{"formula": "amorphous Ga2O3", "case": "Ga atom (bonded to 5 O; 2.48 Å from the defect) at interstitial H (charge +1; as a hydroxyl; nearest metals Ga at 2.5 Å, Ga at 2.5 Å, Ga at 2.8 Å, Ga at 2.9 Å and Ga at 3.2 Å)", "xc": "r2SCAN", "remark": "such values missed their lab check; a learned potential made the glass; includes a lasting rearrangement of the glass", "quadrupole coupling C_Q of ⁷¹Ga [MHz]": -9.5, "field-gradient asymmetry η": 0.77}
{"formula": "amorphous indium gallium zinc oxide with an atomic ratio of In:Ga:Zn = 2:3:1", "case": "Ga atom (bonded to 5 O; 3.91 Å from the defect) (the higher in coupling of 2 such) at an O vacancy holding two H (charge +2; as one H on metal and a hydroxyl; the missing O was bonded to 1 In and 2 Ga; nearest metals Ga at 1.9 Å, In at 2.1 Å, Ga at 2.5 Å, In at 3.1 Å and Ga at 3.5 Å)", "xc": "LAK on r²SCAN geometries", "remark": "such values missed their lab check; a learned potential made the glass", "quadrupole coupling C_Q of ⁷¹Ga [MHz]": 18.6}
{"formula": "Ga-Zn-O in the amorphous phase (Ga:Zn at. ratio 5:1)", "case": "Ga atom (with a share of the trapped electrons; neighbours O at 1.86, 1.88 and 1.98 Å; nearest metal Ga at 2.38 Å; 1.7 Å from the defect) at an O vacancy with one H 3.9 Å away (charge -1; as H on metal; the missing O was bonded to 2 Ga and 2 Zn; the metals nearest to the vacant site are Ga at 1.4 Å, Ga at 1.7 Å, Ga at 2.1 Å, Ga at 3.0 Å and Ga at 3.6 Å)", "xc": "r2SCAN", "remark": "such values missed their lab check; a learned potential made the glass; metals trap two of the electrons", "quadrupole coupling C_Q of ⁷¹Ga [MHz]": -28.2, "field-gradient asymmetry η": 0.74}
{"formula": "In-Ga-O in the amorphous phase (In:Ga at. ratio 1:5)", "case": "Ga atom (bonded to 4 O at 1.81 to 1.85 Å), defect-free, quenched sample 8", "xc": "r²SCAN with semicore states", "remark": "such values missed their lab check; a learned potential made the glass; the sign means little, as η is near 1", "quadrupole coupling C_Q of ⁷¹Ga [MHz]": 6.6}
{"formula": "amorphous In-Ga oxide (In:Ga = 1:1)", "case": "Ga atom (with a share of the trapped electrons; neighbours O at 1.89, 1.93 and 1.96 Å; nearest metal In at 2.77 Å; 1.69 Å from the defect) at an O vacancy with one H 3.2 Å away (charge -1; as H on metal; the missing O was bonded to 3 In and 1 Ga; the metals nearest to the vacant site are Ga at 1.7 Å, In at 1.8 Å, In at 2.5 Å, Ga at 3.6 Å and Ga at 3.7 Å)", "xc": "r2SCAN", "remark": "such values missed their lab check; a learned potential made the glass; metals trap two of the electrons, and in HSE06 such forms are almost never as stable as charge +1", "quadrupole coupling C_Q of ⁷¹Ga [MHz]": -26.5, "field-gradient asymmetry η": 0.12}
{"formula": "In-Ga-O in the amorphous phase (In:Ga at. ratio 1:2)", "case": "Ga atom (bonded to 5 O; 3.63 Å from the defect) at an O vacancy holding one H (charge -1; as H on metal; the missing O was bonded to 3 Ga; nearest metals Ga at 2.0 Å, Ga at 2.0 Å, Ga at 2.6 Å, In at 3.2 Å and Ga at 3.3 Å)", "xc": "r2SCAN", "remark": "such values missed their lab check; a learned potential made the glass; metals trap two of the electrons, and in HSE06 such forms are almost never as stable as charge +1", "quadrupole coupling C_Q of ⁷¹Ga [MHz]": -19.3, "field-gradient asymmetry η": 0.23}
{"formula": "amorphous indium gallium zinc oxide with an atomic ratio of In:Ga:Zn = 2:1:2", "case": "Ga atom (bonded to 4 O; 3.59 Å from the defect) at interstitial H (charge -1; as a hydroxyl; nearest metals In at 2.7 Å, Zn at 2.7 Å, Zn at 2.7 Å, Ga at 2.9 Å and Zn at 3.0 Å)", "xc": "HSE06 on r²SCAN geometries", "remark": "such values missed their lab check; a learned potential made the glass; metals trap two of the electrons, and in HSE06 such forms are almost never as stable as charge +1; includes a lasting rearrangement of the glass", "quadrupole coupling C_Q of ⁷¹Ga [MHz]": 10.1}
{"formula": "amorphous indium gallium zinc oxide with an atomic ratio of In:Ga:Zn = 1:4:1", "case": "Ga atom (bonded to 5 O; 3.78 Å from the defect) at an O vacancy holding one H (charge -1; as H on metal; the missing O was bonded to 1 In, 1 Ga and 1 Zn; nearest metals Ga at 1.7 Å, In at 2.0 Å, Zn at 2.2 Å, Ga at 3.2 Å and Ga at 3.7 Å)", "xc": "r2SCAN", "remark": "such values missed their lab check; a learned potential made the glass; metals trap two of the electrons, and in HSE06 such forms are almost never as stable as charge +1", "quadrupole coupling C_Q of ⁷¹Ga [MHz]": 10.4, "field-gradient asymmetry η": 0.73}
{"formula": "amorphous indium gallium zinc oxide with an atomic ratio of In:Ga:Zn = 1:2:1", "case": "Ga atom (bonded to 4 O; 2.57 Å from the defect) at an O vacancy holding one H (charge +1; as H on metal; the missing O was bonded to 1 In and 2 Ga; nearest metals Ga at 1.6 Å, Ga at 2.8 Å, In at 2.8 Å, In at 2.9 Å and Zn at 3.2 Å)", "xc": "HSE06 on r²SCAN geometries", "remark": "such values missed their lab check; a learned potential made the glass", "quadrupole coupling C_Q of ⁷¹Ga [MHz]": 27.1}
{"formula": "amorphous indium gallium zinc oxide with an atomic ratio of In:Ga:Zn = 1:3:6", "case": "Ga atom (bonded to 4 O; 2.72 Å from the defect) at an O vacancy holding one H (charge -1; as H on metal; the missing O was bonded to 2 Ga and 2 Zn; nearest metals Zn at 1.8 Å, Zn at 2.2 Å, Ga at 2.7 Å, Ga at 3.1 Å and Ga at 3.4 Å)", "xc": "r2SCAN", "remark": "such values missed their lab check; a learned potential made the glass; it may ionize in a larger cell; metals trap two of the electrons, and in HSE06 such forms are almost never as stable as charge +1", "quadrupole coupling C_Q of ⁷¹Ga [MHz]": -31.7, "field-gradient asymmetry η": 0.86}
{"formula": "In-Ga-O in the amorphous phase (In:Ga at. ratio 2:1)", "case": "Ga atom (bonded to 5 O; 3.60 Å from the defect) at an O vacancy holding one H (charge +1; as H on metal; the missing O was bonded to 3 In and 1 Ga; nearest metals In at 2.2 Å, In at 2.2 Å, In at 2.2 Å, Ga at 2.3 Å and Ga at 4.0 Å)", "xc": "LAK on r²SCAN geometries", "remark": "such values missed their lab check; a learned potential made the glass", "quadrupole coupling C_Q of ⁷¹Ga [MHz]": 17.4}
{"formula": "amorphous indium gallium zinc oxide with an atomic ratio of In:Ga:Zn = 1:3:2", "case": "Ga atom (bonded to 4 O; 3.92 Å from the defect) at an O vacancy (charge 0; the missing O was bonded to 1 In, 1 Ga and 2 Zn; nearest metals In at 1.5 Å, Zn at 1.8 Å, Ga at 2.0 Å, Zn at 2.5 Å and Ga at 3.6 Å)", "xc": "r2SCAN", "remark": "such values missed their lab check; a learned potential made the glass", "quadrupole coupling C_Q of ⁷¹Ga [MHz]": 18.7, "field-gradient asymmetry η": 0.05}
{"formula": "amorphous Ga-Zn oxide (Ga:Zn = 1:1)", "case": "Ga atom (bonded to 4 O; 3.37 Å from the defect) at interstitial H (charge -1; as H on metal; nearest metals Zn at 1.7 Å, Zn at 1.7 Å, Zn at 3.2 Å, Ga at 3.3 Å and Ga at 3.3 Å)", "xc": "HSE06 on r²SCAN geometries", "remark": "such values missed their lab check; a learned potential made the glass; usually not the lowest form at this charge", "quadrupole coupling C_Q of ⁷¹Ga [MHz]": 17.7}
{"formula": "amorphous indium gallium zinc oxide with an atomic ratio of In:Ga:Zn = 2:1:3", "case": "Ga atom (bonded to 5 O; 2.51 Å from the defect) at interstitial H (charge -1; as a hydroxyl; nearest metals Zn at 2.4 Å, Zn at 2.5 Å, Ga at 2.5 Å, In at 2.8 Å and Ga at 3.0 Å)", "xc": "LAK on r²SCAN geometries", "remark": "such values missed their lab check; a learned potential made the glass; metals trap two of the electrons, and in HSE06 such forms are almost never as stable as charge +1; includes a lasting rearrangement of the glass", "quadrupole coupling C_Q of ⁷¹Ga [MHz]": 13.3}
{"formula": "Ga-Zn-O in the amorphous phase (Ga:Zn at. ratio 2:1)", "case": "Ga atom (bonded to 4 O; 3.11 Å from the defect) at interstitial H (charge +1; as a hydroxyl; nearest metals Zn at 2.3 Å, Ga at 2.4 Å, Zn at 2.8 Å, Ga at 3.0 Å and Ga at 3.1 Å)", "xc": "r2SCAN", "remark": "such values missed their lab check; a learned potential made the glass; the sign means little, as η is near 1", "quadrupole coupling C_Q of ⁷¹Ga [MHz]": 15.3, "field-gradient asymmetry η": 0.97}
{"formula": "amorphous In-Ga-Zn oxide (In:Ga:Zn = 3:2:1)", "case": "Ga atom (bonded to 5 O at 1.85 to 2.08 Å), defect-free, quenched sample 4", "xc": "r²SCAN with semicore states", "remark": "such values missed their lab check; a learned potential made the glass", "quadrupole coupling C_Q of ⁷¹Ga [MHz]": -29.6}